clean monoclinic HfO<sub>2</sub>(-111) surface, N atom (in C3H8N; bonded to 2 C, and to Hf of the surface) of the adsorbed product of the step Hf(NEtMe)4 → Hf(NEtMe)3* + NEtMe*, surface coverage 0.76 nm⁻² / r²SCAN+rVV10 (remark: the product may have lower forms) / smallest bond length d(N–C): 1.45 Å / longest N–C bond length: 1.46 Å / adsorbate–surface N–Hf bond length: 2.07 Å / height along the surface normal, measured from the adsorbate-free slab's topmost heavy atom: 1.3 Å
silanol-terminated SiO<sub>2</sub> (α-cristobalite, (101) face) with 4.9 single ≡Si–OH sites per nm², N atom (in C7H12HfN; bonded to 2 C and Hf; accepting an H bond from O) of the adsorbed product of the step O-Hf(C5H5)(NMe2)2* + H2 → O-HfH(C5H5)(NMe2)* + HNMe2 (earlier: HfCp(NMe2)3 binds at O-H and loses NMe2 as HNMe2), surface coverage 0.61 nm⁻² / r²SCAN+rVV10 (remark: the product may have lower forms) / smallest bond length d(N–C): 1.45 Å / longest N–C bond length: 1.46 Å / interatomic distance between bonded N and Hf atoms: 2.06 Å / length of the hydrogen bond accepted from oxygen, measured between H and the acceptor: 1.75 Å / height along the surface normal, measured from the adsorbate-free slab's topmost heavy atom: 1.8 Å